Calculated properties

the gas-phase electron-impact dissociative ionization BCl2(NSi2H6) + e⁻ → NSi2H6⁺ (rearranged) + BCl2 + 2e⁻ was studied in B2GP-PLYP-D3(BJ)//ωB97X-D3(BJ) (remark: not checked against measurements), where its thermochemical threshold at 0 K equals 11.55 eV. Within PBEsol ΔSCF on r²SCAN geometries, an O atom (bonded to 2 Hf at 2.05 to 2.07 Å and 1 Ti at 2.13 Å; 2.4 Å from the defect's centre; 2.1 Å into the amorphous HfO2 from the electrode's outer plane) at interstitial O (1.5 Å into the amorphous HfO2 from the electrode's outer plane) in a stack of amorphous HfO2 between TiN(001) electrodes with 5.2 more O per nm² (remark: atoms' shifts narrowly missed their lab check; one small model of the interface; the stack has a lower, rebuilt form; includes a wider rearrangement of the stack; atoms move off their sites; the oxide's binding energies are probably too high) is found to have an O 1s CEBE (zero at E_F, scale calibrated to one measured line) of 529.65 eV. A vacant Si site neighboring H in an interstitial position in 4H-silicon carbide (4H polytype, silicon k site, -2 charge state, spin-1/2, approximate point group C1) was studied in PBEsol on HSE06 geometries, where its total spin population on the C atoms equals 0.90 electrons, its total spin population on the H atoms equals 0.02 electrons and its total spin population on the Si atoms equals 0.08 electrons. Within r2SCAN meta-GGA, H in an interstitial position in tantalum diboride (P6/mmm, hexagonal) (most stable position, H coordination: 2 B + 3 Ta) (remark: the real crystal is probably full of vacancies, unlike this ideal one; rough, from a coarse k-mesh) is found to have a relaxation volume of 2.9 Å3.